Calculated properties

## reaction in which Br2 in water oxidizes the gallium–arsenic bond of the GaAs model cluster GaCl2(H2O)-AsH2, stepwise oxidative pathway, 1 M etchant, 3 added explicit waters
ωB97M-V/SMD//B3LYP-D4 results
remark: this method missed its lab check; the metal has fewer neighbors than in many solids, so may react far more easily than its film; the metal may hold too few waters; ωB97M-V's barriers on metals are below measured ones
free energy of activation ΔG_act (25 °C, max. rise from reactants or any prior minimum): 9.4 kJ mol⁻¹
log10(k_Eyring/s⁻¹) per bond at 25 °C with 1 mol/L etchant: 11.1

## the aqueous cleavage of the Si-Cl bond of Si(SiH3)3-Cl (a cluster model of silicon after a halogen's etch) by OH⁻, no further explicit waters, etchant at 1 mol/L, direct path with no adduct
DLPNO-CCSD(T)/CBS//B3LYP-D4 plus ωB97M-V/SMD solvation results
remark: this method missed its lab check; rough, as its top isn't a saddle; with so few waters the barrier may be far off
free energy of activation ΔG_act (25 °C, max. rise from reactants or any prior minimum): 23.3 kJ mol⁻¹
log10(k_Eyring/s⁻¹) per bond at 25 °C with 1 mol/L etchant: 8.7

## the aqueous cleavage of the Zn-O bond of Zn(OH)(H2O)2-OGa(OH)2(H2O) (a cluster model of an oxide of In, Ga, Zn or Sn, such as IGZO or ITO) by H3PO4, 3 further explicit waters, etchant at 1 mol/L, a path on which the metal first binds the new group
ωB97M-V/C-PCM//B3LYP-D4 results
remark: this method missed its lab check; the metal has fewer neighbors than in many solids, so may react far more easily than its film; the metal may hold too few waters; ωB97M-V's barriers on metals are below measured ones; forms with a further bridge, which can be much lower, were left out
free energy of activation ΔG_act (25 °C, max. rise from reactants or any prior minimum): 35.0 kJ mol⁻¹
log10(k_Eyring/s⁻¹) per bond at 25 °C with 1 mol/L etchant: 6.7

## the aqueous cleavage of the Si-O bond of SiF3-OGa(OH)2(H2O) (a cluster model of a silicate of Ga) by HF2⁻, 3 further explicit waters, etchant at 1 mol/L, an alternative to the lowest path found, associative path
ωB97M-V/C-PCM//B3LYP-D4 results
remark: this method missed its lab check; the metal has fewer neighbors than in many solids, so may react far more easily than its film; the metal may hold too few waters; forms with a further bridge, which can be much lower, were left out
free energy of activation ΔG_act (25 °C, max. rise from reactants or any prior minimum): 54.7 kJ mol⁻¹

## the aqueous cleavage of the Zn-O bond of Zn(OH)(H2O)2-OZn(OH)(H2O)2 (a cluster model of an oxide of In, Ga, Zn or Sn, such as IGZO or ITO) by two HF, 3 further explicit waters, etchant at 1 mol/L, its parts already together, a path on which the metal first binds the new group
ωB97M-V/SMD//B3LYP-D4 results
remark: this method missed its lab check; the metal has fewer neighbors than in many solids, so may react far more easily than its film; the metal may hold too few waters; ωB97M-V's barriers on metals are below measured ones; forms with a further bridge, which can be much lower, were left out
free energy of activation ΔG_act (25 °C, max. rise from reactants or any prior minimum): 37.3 kJ mol⁻¹
log10 of the pseudo-first-order Eyring rate constant per bond in s⁻¹ at 25 °C and 1 mol/L preassociated etchant: 6.3

## aqueous-phase Si-N cleavage by HF + H3PO4 in Si(OH)2F-NHSiH3 (SiN cluster model), 3 more waters included explicitly, 1 mol dm⁻³ etchant with its components already associated, proceeds associatively, not by the lowest path found
ωB97M-V/SMD//B3LYP-D4 results
remark: this method missed its lab check; ωB97M-V's Si-N barriers are far below those from measured etch rates
free energy of activation ΔG_act (25 °C, max. rise from reactants or any prior minimum): 56.0 kJ mol⁻¹

## Ge–O bond cleavage of the Ge(GeH3)(OH)2–OGeH3 cluster (native GeOx model) by HF in water, 3 extra explicit H2O, [etchant] = 1 M, associative pathway
ωB97M-V/C-PCM//B3LYP-D4 results
remark: this method missed its lab check
free energy of activation ΔG_act (25 °C, max. rise from reactants or any prior minimum): 59.2 kJ mol⁻¹
log10(k_Eyring/s⁻¹) per bond at 25 °C with 1 mol/L etchant: 2.4

## breaking of the Sn-O bond in a cluster model of SnO2, Sn(OH)3-OSn(OH)3, on reaction with HF2⁻ in the aqueous phase, 1 M etchant, 4 more waters treated explicitly, bond from the metal to the incoming group forms first
LC-ωPBE-D3(BJ)/SMD//B3LYP-D4 results
remark: this method missed its lab check; the metal has fewer neighbors than in many solids, so may react far more easily than its film; the metal may hold too few waters; ωB97M-V's barriers on metals are below measured ones; forms with a further bridge, which can be much lower, were left out
free energy of activation ΔG_act (25 °C, max. rise from reactants or any prior minimum): 54.2 kJ mol⁻¹
log10(k_Eyring/s⁻¹) per bond at 25 °C with 1 mol/L etchant: 3.3